Pb2Sn4CdHgTe8 [Fmmm] / SG4 / energy relative to the composition-weighted average of PbSn2HgTe4 and PbSn2CdTe4 in their Pmmm forms: -0.390 meV/atom